Calculated properties

crystal & space group & system & measured & functional & remark & result \\
\hline
TiO$_{2}$ & P3$_{1}$21 & ε = +1% along [0001], all other strain components zero & unstrained TiO2 (anatase, I41/amd): hole mass 0.8 m_e (298 K) & GFN1-xTB (tight binding) & - & harmonic average of the effective mass of holes over crystal directions 2.638 m_0; total energy per atom referenced to zero strain 0.470 meV atom⁻¹; σ (uniaxial, tension positive) 0.887 GPa \\
BaCaHfTiO$_{6}$ & I$\bar{4}$ & under 7.5 GPa pressure & - & LDA & - & calculated energy band gap 2.9 eV \\
AuGaPAs & R3m & - & - & PBE & - & density of states within about 0.2 eV of the Fermi energy 0.402 states/eV per atom; mean carrier speed at the Fermi energy 6.078 10⁵ m/s \\
YScSi & I4/mmm & - & - & PBE & - & bulk modulus B$_{0}$ 74 GPa \\
SiGeC$_{4}$As$_{8}$ & P$\bar{4}$3m & - & - & HSE06 & - & calculated energy band gap 0.0 eV \\
PdNiSi$_{2}$ & P2$_{1}$/m & - & - & WC & - & density of states within about 0.4 eV of the Fermi energy 0.289 states/eV per atom \\
AlB$_{3}$N$_{3}$As & P3m1 & under 1 GPa pressure & - & r²SCAN+rVV10 & - & density of states within about 0.2 eV of the Fermi energy 0.198 states/eV per atom \\
In5GaAlN7 & R3m & +2.4% biaxial strain in the (0001) plane, other dimensions held & - & r2SCAN & doubtful: the gap is so narrow that the bands may be crossed or inverted & calculated minimum vertical band gap 0.126 eV \\
Fe3Co2 & I4/mmm & - & - & PET-OMat-S (machine-learned potential) & - & atomic volume 12 Å3/atom \\
Sr2IrNiO6 & I4/m & - & - & optB88-vdW & doubtful: it includes the strain energy of another functional's geometry & heat of formation -2.0 eV per atom \\
AlBP2 & P-3m1 & - & - & LDA & - & atomic volume 14 Å3/atom \\
MnFePtNi & Pmmm & - & - & LDA & - & atomic volume 12 Å3/atom \\
AgPtCu$_{2}$Al$_{8}$ & C222 & - & - & MACE-MPA-0 (machine-learned potential) & - & heat of formation -0.2 eV per atom \\
NaBr & Fm$\bar{3}$m & at the lattice parameters of NaCl & unstrained NaBr (NaCl structure, Fm-3m): band gap 7.5 eV & GW (G0W0 from PBE) & - & calculated minimum vertical band gap 7.179 eV \\
HfVO$_{4}$ & P2$_{1}$/c & +0.8% [010] uniaxial strain & - & PBEsol & - & atomic volume 11 Å3/atom \\
GaSe & - & sheet & - & LDA & - & calculated minimum vertical band gap 2.294 eV \\
LiYAgP$_{2}$ & Pmmm & - & - & PET-MAD-S 1.6 (machine-learned potential) & doubtful: it relaxed to a cell whose proportions differ from the given one's by over 8% & bulk modulus B$_{0}$ 74 GPa \\
Ba$_{2}$RuNbO$_{6}$ & P4/mmm & - & - & SevenNet-l3i5 (machine-learned potential) & - & heat of formation -2.3 eV per atom \\
Fe$_{2}$Co$_{3}$Ni$_{3}$ & Pmmm & - & - & PBEsol & - & heat of formation 0.0 eV per atom \\
Be$_{4}$PdZn & F$\bar{4}$3m & - & - & PBE & - & ρ$_{calc}$ 5.831 g/cm^3; average nearest-neighbor distance 2.306 Å; lattice parameter a 6.186 Å; average distance from the Pd site to its 16 nearest neighbors 2.592 Å \\
Ag$_{4}$GeSe$_{2}$S$_{2}$ & P$\bar{4}$2$_{1}$m & - & - & PBEsol & doubtful & density of states within about 0.4 eV of the Fermi energy 0.072 states/eV per atom \\
CuBiCl$_{4}$ & C2/m & - & - & PBE+D3(BJ) & - & heat of formation -0.8 eV per atom \\
SiGe & Pmma & - & - & PBEsol & - & shear modulus (VRH average) 55.31 GPa; modulus of elasticity (Hill average) 135.4 GPa \\
NbSSe & R3m & - & - & PBE+D3(BJ) & - & density of states within about 0.2 eV of the Fermi energy 0.886 states/eV per atom; mean carrier speed at the Fermi energy 2.316 10⁵ m/s \\